Computed values

| formula | symmetry | case | method | remark | result | measured |
|---|---|---|---|---|---|---|
| ordered Cd₀.₆Hg₀.₄Te | R3m | - | DFT-PBEsol | - | volume per atom 34.3 Å3/atom | - |
| CsCl-type rhodium aluminide | - | -3% isotropic strain within the (110) plane | r2SCAN-L | - | electronic density of states near the Fermi level (within about 0.2 eV) 0.313 states/eV per atom; mean magnitude of the group velocity on the Fermi surface 5.119 10⁵ m/s; E_strained − E_unstrained 32.27 meV atom⁻¹; mean in-plane stress (negative in compression) -13.68 GPa | - |
| A15 Mo3Sn | Pm-3n | -3% biaxial strain in the (001) plane, other dimensions held | DFT-PBEsol | - | wavenumber of the lowest-lying optical phonon at the Brillouin zone centre (negative if imaginary) 113.4 cm-1 | - |
| NaLaTi2O6 | R3 | - | rev-vdW-DF2 | - | calculated minimum direct energy gap 2.318 eV | - |
| Li₂ZnSi | F-43m | - | PET-OMat-S (machine-learned potential) | - | incompressibility 57 GPa | - |
| Sc₂AlO | P6₃/mmc | - | MACE-MPA-0 (machine-learned potential) | without LO-TO splitting | top zone-centre optical mode 353 cm-1 | - |
| BaCdCu₂O₄ | Cmmm | - | DFT-PBEsol | - | electronic density of states near the Fermi level (within about 0.4 eV) 0.342 states/eV per atom; Hill shear modulus 31.73 GPa; Young's modulus (Voigt–Reuss–Hill average) 83.65 GPa; highest Gamma-point phonon wavenumber of the calculated cell 556.4 cm-1; VRH Poisson's ratio 0.318; polycrystalline longitudinal sound velocity 4.509 km s⁻¹ | - |
| cubic aluminum arsenide | - | -2% isotropic strain within the (111) plane | r2SCAN+D4 | - | wavenumber of the lowest-lying optical phonon at the Brillouin zone centre (negative if imaginary) 370.6 cm-1; direction-averaged optical dielectric constant 8.094; direction-averaged n(0) 2.845; birefringence (ne − no) 0.040 | unstrained AlAs (F-43m): electronic permittivity = 8.16 (300 K), refractive index = 2.98 (at 870 nm) |
| Na₂Li₂PtO₄ | C2/m | - | DFT-PBEsol | - | total (electronic + ionic) dielectric constant 8.1 | - |
| BaAu₃Si | R3m | - | DFT (LDA) | - | volume per atom 22.1 Å3/atom | - |
| Ca2SbH | P4/nmm | - | DFT-HSE06 | - | calculated minimum direct energy gap 1.812 eV | - |
| TiS2 | Pbca | - | revM06 | - | calculated energy band gap 2.75 eV | TiS2 (P-3m1): band gap = 0.2 eV (approximate, degenerate semiconductor) |
| TaPt₅ | Cmmm | - | EAM (force field) | - | volume per atom 15.5 Å3/atom | - |
| BaSrMg4 | Imm2 | - | PET-OMat-S (machine-learned potential) | without LO-TO splitting | top zone-centre optical mode 198 cm-1 | - |
| VCo₃Al₂ | P4/mmm | +2.4% [001] uniaxial strain, lateral dimensions fixed | DFT-PBEsol | - | mean nearest-neighbour distance 2.462 Å; smallest first-neighbour distance of cobalt 2.456 Å; longest Co–neighbour distance in the first coordination sphere 2.982 Å | - |
| ordered In₀.₄Ga₀.₂Al₀.₄P | I-4m2 | - | DFT-PBEsol | - | wavenumber of the lowest-lying optical phonon at the Brillouin zone centre (negative if imaginary) 58.22 cm-1; direction-averaged optical dielectric constant 9.816; direction-averaged n(0) 3.133 | - |